{"formula": "Si–O bond cleavage in SiF3-OSiH3 (a cluster model of SiO2) by HF2⁻ in aqueous solution", "case": "4 further explicit waters, etchant at 1 mol/L, a second alternative to the lowest path found, associative path", "xc": "ωB97M-V/SMD//B3LYP-D4", "remark": "this method missed its lab check; rough, as a constrained structure stands in for a saddle", "ΔG‡(25 °C, largest rise from reactants or any earlier minimum) [kJ mol⁻¹]": 30.1}
{"formula": "oxidation of the Ge-Ge bond of cluster-model germanium, GeH2(OH)-GeH3, by H2O2 with added F⁻ in water", "case": "3 further explicit waters, etchant at 1 mol/L, its parts already together, an alternative to the lowest path found, multistep oxidation", "xc": "r2SCAN-D4/SMD//B3LYP-D4", "remark": "this method missed its lab check; rough, as a constrained structure stands in for a saddle; ωB97M-V's barriers for Ge and SiGe are far above those from measured etch rates", "ΔG‡(25 °C, largest rise from reactants or any earlier minimum) [kJ mol⁻¹]": 88.8}
{"formula": "Si–Si bond oxidation in SiH2F-SiH3 (Si cluster model) by aqueous ClO⁻", "case": "3 further explicit waters, etchant at 1 mol/L, multistep oxidation", "xc": "LC-ωPBE-D3(BJ)/SMD//B3LYP-D4", "remark": "this method missed its lab check; rough, as its top isn't a saddle; only the oxidant's O transfer was searched, and its Cl transfer may be much faster", "ΔG‡(25 °C, largest rise from reactants or any earlier minimum) [kJ mol⁻¹]": 51.2, "log10 of the pseudo-first-order Eyring rate constant per bond in s⁻¹ at 25 °C and 1 mol/L etchant": 3.8}
{"formula": "aqueous oxidation of the Ge-Ge bond of Ge(OGeH3)2(GeH3)-GeH3 (a cluster model of germanium under its native oxide) by H2O2", "case": "3 further explicit waters, etchant at 1 mol/L, an alternative to the lowest path found, multistep oxidation", "xc": "r2SCAN-D4/SMD//B3LYP-D4", "remark": "this method missed its lab check; ωB97M-V's barriers for Ge and SiGe are far above those from measured etch rates", "ΔG‡(25 °C, largest rise from reactants or any earlier minimum) [kJ mol⁻¹]": 85.8}
{"formula": "aqueous oxidation of the Si-H bond of SiH(CH3)2-H (a cluster model of hydrogen-rich SiC or SiCO) by H2O2", "case": "3 further explicit waters, etchant at 1 mol/L, one-step oxidation", "xc": "PBE0-D3(BJ)/SMD//B3LYP-D4", "remark": "this method missed its lab check", "ΔG‡(25 °C, largest rise from reactants or any earlier minimum) [kJ mol⁻¹]": 139.7, "log10 of the pseudo-first-order Eyring rate constant per bond in s⁻¹ at 25 °C and 1 mol/L etchant": -11.7}
{"formula": "F⁻ attack on an Al(NH2)2(NH3)-NHAl(NH2)2(NH3) cluster representing AlN with Al–N bond rupture in aqueous medium", "case": "3 further explicit waters, etchant at 1 mol/L, a path on which the metal first binds the new group", "xc": "PBE0-D3(BJ)/SMD//B3LYP-D4", "remark": "this method missed its lab check; the metal has fewer neighbors than in many solids, so may react far more easily than its film; the metal may hold too few waters; ωB97M-V's barriers on metals are below measured ones; forms with a further bridge, which can be much lower, were left out", "ΔG‡(25 °C, largest rise from reactants or any earlier minimum) [kJ mol⁻¹]": 62.3, "log10 of the pseudo-first-order Eyring rate constant per bond in s⁻¹ at 25 °C and 1 mol/L etchant": 1.9}
{"formula": "aqueous cleavage of the Si-N bond of the silicon oxynitride cluster model Si(OSiH3)(NH2)2-NHSiH3 by two HF", "case": "3 further explicit waters, etchant at 1 mol/L, its parts already together, associative path", "xc": "r2SCAN-D4/SMD//B3LYP-D4", "remark": "this method missed its lab check; probably overstates the barrier, as another protonated group would leave first; another path, with a much lower barrier, may be taken instead; ωB97M-V's Si-N barriers are far below those from measured etch rates", "ΔG‡(25 °C, largest rise from reactants or any earlier minimum) [kJ mol⁻¹]": 25.5, "lg(k/s⁻¹) per bond from Eyring theory at 25 °C and c(preassociated etchant) = 1 mol/L": 8.3}
{"formula": "the aqueous cleavage of the Si-N bond of Si(NHSiH3)(NH2)2-NH2 (a cluster model of silicon nitride) by HF2⁻ with NH4⁺", "case": "3 further explicit waters, etchant at 1 mol/L, its parts already together, associative path", "xc": "LC-ωPBE-D3(BJ)/SMD//B3LYP-D4", "remark": "this method missed its lab check; ωB97M-V's Si-N barriers are far below those from measured etch rates", "ΔG‡(25 °C, largest rise from reactants or any earlier minimum) [kJ mol⁻¹]": 31.3, "lg(k/s⁻¹) per bond from Eyring theory at 25 °C and c(preassociated etchant) = 1 mol/L": 7.3}